Simulation summary

Formula & Case & Method & Remark & Electronic contribution to the reaction energy [eV] & ΔG at 200 °C with each gas at 1 bar [eV] & ΔG at 300 °C with each gas at 1 bar [eV] & ΔG at 400 °C with each gas at 1 bar [eV] \\
\hline
tungsten growth reaction WBr5(gas) + 5/8 Si2H6(gas) → W(solid) + 5/4 SiBr4(gas) + 15/8 H2(gas) & - & rev-vdW-DF2 & this method missed its lab check, putting depositions too far uphill & -2.90 & -3.59 & -3.71 & -3.84 \\
reaction Rh(acac)(cod)(g) + 21/2 O3(g) → Rh(s) + 11 CO2(g) + 2 CO(g) + 19/2 H2O(g) & acac: acetylacetonate, cod: 1,5-cyclooctadiene & RPBE//rev-vdW-DF2 & this method missed its lab check, putting depositions too far uphill & -77.93 & -85.48 & -87.09 & -88.69 \\